| formula | symmetry | system | method | remark | result |
|---|---|---|---|---|---|
| Hg2NI | P63/mmc | - | r2SCAN | - | hole mass (harmonic mean over directions) 0.603 m_e |
| Ag2CuF4 | Cmce | under biaxial strain of +0.5% in the (001) plane | r2SCAN | - | hole mass (harmonic mean over directions) 1.748 m_e; largest spin moment on one atom 0.716 μB; energy relative to the unstrained cell 0.119 meV/atom; mean in-plane stress, positive in tension 0.336 GPa |
| zinc aluminate spinel | Fd-3m | - | r2SCAN | doubtful | hole mass (harmonic mean over directions) 0.937 m_e |
| gallium(III) selenide | P61 | under biaxial strain of -0.5% in the (10-10) plane | r2SCAN | - | hole mass (harmonic mean over directions) 0.582 m_e; energy relative to the unstrained cell 0.406 meV/atom; mean in-plane stress, positive in tension -0.420 GPa |
| TaNbN2 | Pc | - | r2SCAN | - | hole mass (harmonic mean over directions) 0.193 m_e |
| CTe2 | P42/mnm | - | rev-vdW-DF2 | - | hole mass (harmonic mean over directions) 0.455 m_e |
| K4Na2SbBi | P-6m2 | - | WC | doubtful: the gap is so narrow that the bands may be inverted | hole mass (harmonic mean over directions) 0.330 m_e |
| Ba3Lu2Se6 | I4/mmm | - | r2SCAN | - | hole mass (harmonic mean over directions) 0.564 m_e; median energy of the optical transitions 5.653 eV |
| NaScO2 | R-3m | lattice parameters set to NaYbO2 values | MVS | - | hole mass (harmonic mean over directions) 2.321 m_e |
| lead oxalate | C2/c | under biaxial strain of -0.8% in the (010) plane | r²SCAN+rVV10 | doubtful | hole mass (harmonic mean over directions) 1.690 m_e |
| Cs2K2ZrSe4 | C222 | - | r2SCAN | doubtful | hole mass (harmonic mean over directions) 5.270 m_e |
| BaPbZr2O6 | Amm2 | - | PBEsol | doubtful | hole mass (harmonic mean over directions) 1.624 m_e |